DFT results

crystal & case & functional & substitutional energy [eV] \\
\hline
monoclinic Ag₂CO₃ & Te_{Ag}, 1 of 12 replaced & PBEsol & 0.04 \\